Computed values

Crystal	Space group	Theory	Interband contribution to ε2 at 3 eV	Interband contribution to ε2 at 5 eV
Ba3Lu2O7	I4/mmm	r²SCAN	0.08	0.03
MgNiRh	Imma	r²SCAN	10	6.4